{"compound": "4H-metallic silver", "space_group": "P63/mmc", "system": "neutral monovacancy (V_Ag) (site 1 of 2), 36-atom supercell", "method": "DFT-PBEsol", "mean outward shift of the defect site's first shell of neighbours [Å]": -0.026, "largest shift of a host atom [Å]": 0.030}
{"compound": "3R-molybdenum(IV) selenide", "space_group": "R3m", "system": "two-dimensional crystal, number of layers: 4", "method": "DFT (LDA)", "remark": "doubtful", "ionization potential [eV]": 5.24}
{"compound": "MoTe4Br", "space_group": "P-1", "system": "sheet, 1 layer", "method": "r2SCAN+rVV10", "calculated smallest direct gap [eV]": 1.330}
{"compound": "Hf2N2O", "space_group": "C2/m", "system": "(100) slab, slab thickness = 17.8 Å", "method": "DFT-PBE", "remark": "doubtful: it includes the strain energy of another functional's geometry", "surface energy [J/m²]": 1.57}
{"compound": "NaLaTe2", "space_group": "R-3m", "system": "(10-10) slab, slab thickness = 7.9 Å", "method": "SCAN", "electron affinity [eV]": 3.57}
{"compound": "stannite-type copper cobalt tin sulphide", "system": "neutral Sn vacancy (V_Sn), 32-atom supercell, elemental reference states", "method": "MACE-MPA-0 (machine-learned potential)", "formation energy [eV]": 1.84}
{"compound": "Al3BP4", "space_group": "Cm", "system": "neutral Al vacancy (V_Al) (site 2 of 3), 32-atom supercell, elemental reference states", "method": "PET-OMat-S (machine-learned potential)", "remark": "doubtful: the cell, or its vacuum, may be too small for this result", "formation energy [eV]": 2.96}
{"compound": "hcp In", "space_group": "P63/mmc", "system": "Mg substituting for In, 1 in 36", "method": "DFT (r2SCAN)", "lattice constant a [Å]": 3.329, "lattice constant c [Å]": 5.473, "mean distance from the doped site to its 12 nearest neighbours [Å]": 3.305, "change in volume per atom [%]": -0.617}